Calculated properties

According to r²SCAN+U, Ti7F27 [P1] has an atomic volume of 17.9 Å³ per atom.

At the HSE06 level, ordered LiGa0.5Al0.5Se2 [I-4] shows a theoretical Eg^dir of 3.58 eV, a volumetric mass density of 3.77 g/cc and an energy relative to competing phases of 0 meV/atom.